First-principles data

AM05 predicts that tungsten (W) (Pm-3n, no. 223) ((001) biaxial strain, ε = -0.75%) has a density of states within about 0.2 eV of the Fermi level of 0.301 states/eV per atom, an energy relative to the unstrained cell of 4.200 meV/atom and a mean in-plane stress, positive in tension of -5.706 GPa.
DFT (PBEsol) gives germanium diselenide (GeSe2) (I4_1/amd, no. 141) a density of states within about 0.2 eV of the Fermi level of 0.303 states/eV per atom.
DFT (LDA) predicts that HfSn2Se6 (C2/m) has a density of states within about 0.2 eV of the Fermi level of 0.131 states/eV per atom.
DFT (PBEsol) predicts that Ba2PtAu (Amm2) (on the lattice of Ca2PtAu) has a density of states within about 0.2 eV of the Fermi level of 0.477 states/eV per atom and a mean Fermi velocity of 6.068 10⁵ m/s.
LAK gives BiTiO3 (R-3c, no. 167) a density of states within about 0.2 eV of the Fermi level of 0.369 states/eV per atom.
HISS gives Ta4Pd (Fmmm, no. 69) a density of states within about 0.2 eV of the Fermi level of 0.727 states/eV per atom.
OFR2 predicts that SnPbGe3Si3 (Pm, no. 6) has a density of states within about 0.2 eV of the Fermi level of 0.045 states/eV per atom.
rev-vdW-DF2 gives HfNbV2C4 (Pmm2, no. 25) a density of states within about 0.2 eV of the Fermi level of 0.444 states/eV per atom.